First-principles data

PET-OMat-S (machine-learned potential) gives Al4In3P3As4 (space group #160) (+1.6% uniaxial strain along [0001]) a ΔE vs. the undeformed cell of 2.224 meV/atom and a longitudinal stress in uniaxial tension (+) or compression (−) of 1.783 GPa.